First-principles data

Within ωB97X-D3(BJ), gaseous As(OEt)3⁺ (doublet, cation of: triethoxyarsine) is found to have a distance from central As to ligand O of 1.713 Å and a ∠O–As–O of 106 degrees.